First-principles data

Task: estimate the rev-vdW-DF2 result for MoO2Cl2 on Mo(110) with 3.6 preadsorbed CH3 per nm² (1.12 nm² cell) (remark: this method missed its lab check on clean surfaces; it may split as it lands).
Answer: change in adsorption energy from the clean surface (positive if weaker) 0.55 eV

Task: estimate the optB88-vdW//rev-vdW-DF2 result for HI adsorbed on the Ru(0001) surface precovered with 5.9 × 10^14 I atoms/cm² (1.02 nm² cell) (remark: the same calculation in rev-vdW-DF2 missed its lab check on clean surfaces; an adsorbed state may be short-lived).
Answer: change in adsorption energy from the clean surface (positive if weaker) 0.02 eV

Q: What does optB88-vdW//rev-vdW-DF2 give for H* on Rh(111) with 7.6 pre-adsorbed H* per nm² (1.57 nm² cell) (remark: the same calculation in rev-vdW-DF2 missed its lab check on clean surfaces; the clean surface's cell may differ in width)?
A: The change in adsorption energy from the clean surface (positive if weaker) is 0.03 eV.

Q: What does rev-vdW-DF2 give for IrF6 adsorbed on the Ir(111) surface precovered with 11.6 × 10^14 Al atoms/cm² (1.03 nm² cell) (remark: this method missed its lab check on clean surfaces; the surface itself rearranges; an adsorbed state may be short-lived; it may split as it lands; the search may have missed a lower arrangement of the layer; it binds differently on the clean surface)?
A: The change in adsorption energy from the clean surface (positive if weaker) is -4.53 eV.

Q: What does optB88-vdW//rev-vdW-DF2 give for Cu(hfac)2 adsorbed on Al-terminated θ-CuAl2(001) precovered with 3.8 C2H5 per nm² (1.83 nm² cell, hfac: hexafluoroacetylacetonate) (remark: the same calculation in rev-vdW-DF2 missed its lab check on clean surfaces; the surface itself rearranges; it may split as it lands)?
A: The change in adsorption energy from the clean surface (positive if weaker) is 1.64 eV.

Q: What does RPBE//rev-vdW-DF2 give for Al(CH3)3 adsorbed on Al/Ni-terminated NiAl(110) precovered with 1.2 acac per nm² (1.64 nm² cell, acac: acetylacetonate) (remark: the same calculation in rev-vdW-DF2 missed its lab check on clean surfaces; the clean surface's cell may differ in width)?
A: The change in adsorption energy from the clean surface (positive if weaker) is 0.15 eV.